Calculated properties

crystal  theory  remark  result
SiIN(C(CH3)(NCH3))(CH3) adsorbed on Sc/Si-terminated ScSi(010) (axes c < a < b)  rev-vdW-DF2  the program warned about an electronic state; some starts fell apart, so it may be short-lived  intra-adsorbate C–C bond length 1.53 Å; intra-adsorbate N–Si bond length 1.79 Å; intra-adsorbate Si–I bond length 2.87 Å
CH3CH2CH3* on NiSi(010) (Ni/Si termination, cell with b < a < c)  rev-vdW-DF2  -  intra-adsorbate C–C bond length 1.52 Å